First-principles data

YCoSi in P4/nmm, (100) surface, 5.9 Å film by BEEF-vdW → vacuum work function 3.54 eV